- interstitial H near the interface of SiO2 on the polar faces of 4H-SiC (model 3), 5.0 Å into the 4H-SiC from interface 1, the Si face, (0001), of 4H-SiC against SiO2, bonded to 1 C + 1 Si at charge +1, bonded to 4 Si at charge -1: HSE (remark: one site in one model; its depth differs with its charge; this method missed its lab check) transition level above valence band of 4H-SiC (+1/-1) 1.87 eV, transition level below conduction band of 4H-SiC (+1/-1) 1.27 eV, transition level above valence band of amorphous SiO2 (+1/-1) 4.32 eV, transition level below conduction band of amorphous SiO2 (+1/-1) 3.15 eV